Calculated properties

rMS-RPBEl gives Rh3BSn (I4/mcm) a DOS within ~0.4 eV of E_F of 0.484 states/eV per atom.
HSE predicts that BaZrIr (P4/nmm) has a DOS within ~0.4 eV of E_F of 0.781 states/eV per atom.
optPBE-vdW predicts that the V_Si^{×} defect in Y5SnSi2 (I4/mcm) (32-site supercell) has a DOS within ~0.4 eV of E_F of 1.084 states/eV per atom.
WC predicts that Cu3P (P6_3cm) has a DOS within ~0.4 eV of E_F of 0.158 states/eV per atom.
optB88-vdW predicts that RuPdPtO6 (P312) has a DOS within ~0.4 eV of E_F of 0.481 states/eV per atom, a spin polarization P close to the Fermi level of -55.77 %, a max. atomic spin moment m_s of 1.246 Bohr magnetons and an energy relative to the composition-weighted average of RuPd2O6 and RuPt2O6 in their P-31m forms of -3.501 meV per atom.
BEEF-vdW gives Hf3Ir2CuAl3 (P31m) a DOS within ~0.4 eV of E_F of 0.368 states/eV per atom.
AM05 predicts that mitrofanovite Pt3Te4 has a DOS within ~0.4 eV of E_F of 0.343 states/eV per atom.
GGA-PBEsol gives VCoSi (Pnma) a DOS within ~0.4 eV of E_F of 0.766 states/eV per atom.
r²SCAN gives the Cu_i^{×} defect in Mg4NiCu2 (R-3m) (28-site supercell) a DOS within ~0.4 eV of E_F of 0.363 states/eV per atom.
mBEEF predicts that Hf2Al2Si2C5 (R3m) has a DOS within ~0.4 eV of E_F of 0.136 states/eV per atom.
r²SCAN predicts that ordered Hf2.5Ti0.5Co2Li3 (Amm2) has a DOS within ~0.4 eV of E_F of 0.690 states/eV per atom and an energy relative to the composition-weighted average of Hf3Co2Li3 and Ti3Co2Li3 in their P-62m forms of 6.294 meV per atom.
HSE gives ZrPd14In (P4/mmm) a DOS within ~0.4 eV of E_F of 0.653 states/eV per atom.
GGA-PBEsol gives the V_Au^{×} defect (7-fold site) in Au4In2Sb (P2_1/m) (28-site supercell) a DOS within ~0.4 eV of E_F of 0.407 states/eV per atom.
TM predicts that Pt substituting for Au (site 1 of 2) in AuIn2 (P31m) (1 in 9) has a DOS within ~0.4 eV of E_F of 0.413 states/eV per atom.
optB88-vdW predicts that HfNi2Si2 (I4/mmm) has a DOS within ~0.4 eV of E_F of 0.545 states/eV per atom.
r²SCAN predicts that Co4NiCu2 (R3m) has a DOS within ~0.4 eV of E_F of 0.774 states/eV per atom, a spin polarization P close to the Fermi level of -65.12 % and a max. atomic spin moment m_s of 1.956 Bohr magnetons.
GGA-PBEsol predicts that the Cr_W defect (site 1 of 2) in MgW4Ir5 (P4/mmm) (site fraction 1/16) (remark: doubtful) has a DOS within ~0.4 eV of E_F of 0.606 states/eV per atom and a net spin magnetic moment per cell of 0.643 Bohr magnetons.
GGA-PBEsol predicts that the v_W^{×} defect (site 3 of 4) in V5W11 (P4/mmm) (32-site supercell) has a DOS within ~0.4 eV of E_F of 0.670 states/eV per atom.
r2SCAN+SOC predicts that the Zr_Ir^{×} defect in Zr4IrGa (P4/mcc) (24-site supercell) has a DOS within ~0.4 eV of E_F of 1.048 states/eV per atom.
mBEEF predicts that Ga6Sn (P4/nbm) has a DOS within ~0.4 eV of E_F of 0.366 states/eV per atom.
GGA-PBEsol gives the Fe_Ir defect in Cu3Au-type VIr3 (8.33% Fe doping) a DOS within ~0.4 eV of E_F of 0.673 states/eV per atom, a spin polarization P close to the Fermi level of -10.98 %, a net spin magnetic moment per cell of 1.003 Bohr magnetons and a max. atomic spin moment m_s of 1.188 Bohr magnetons.
HSE gives HfSb2 (P4/nmm) (remark: doubtful) a DOS within ~0.4 eV of E_F of 0.301 states/eV per atom.
HSE predicts that the Sb_Sn defect (site 3 of 5) in Si6GeSn5 (Cm) (site fraction 1/15) has a DOS within ~0.4 eV of E_F of 0.125 states/eV per atom.
LDA gives Nb2RhAl3 (P6_3/mmc) a DOS within ~0.4 eV of E_F of 0.585 states/eV per atom.
r2SCAN+rVV10 predicts that CoRh15Al16 (Fm-3m) has a DOS within ~0.4 eV of E_F of 0.305 states/eV per atom.
HSE predicts that neutral antisite vanadium on the silicon sublattice in VSi2 (I4/mmm) (27-site supercell) has a DOS within ~0.4 eV of E_F of 0.344 states/eV per atom.
r²SCAN predicts that the Al_Zn defect in Zr3Pt2PdZn3 (P31m) (site fraction 1/9) has a DOS within ~0.4 eV of E_F of 0.581 states/eV per atom.
GGA-PBEsol predicts that the V_Nb^{×} defect in TiNbCo4 (C2/m) (36-site supercell) has a DOS within ~0.4 eV of E_F of 1.397 states/eV per atom.
r2SCAN+SOC predicts that ScZrZn2 (Fm-3m) has a DOS within ~0.4 eV of E_F of 0.766 states/eV per atom.
HISS predicts that the Se_N defect in hexagonal Co3N (site fraction 1/6) (remark: doubtful: the cell isn't fully relaxed) has a DOS within ~0.4 eV of E_F of 0.040 states/eV per atom, a spin polarization P close to the Fermi level of -44.11 %, a net spin magnetic moment per cell of 35 Bohr magnetons and a max. atomic spin moment m_s of 2.339 Bohr magnetons.
rev-vdW-DF2 gives the H_N defect (site 2 of 3) in Hf4N3 (R3m) (16.7% H doping) (remark: doubtful: the average over energy may be far from the value at the Fermi level itself, and can even change the other way) a DOS within ~0.4 eV of E_F of 0.447 states/eV per atom.
TM predicts that Mg4Pt2PdAu (R-3m) has a DOS within ~0.4 eV of E_F of 0.338 states/eV per atom.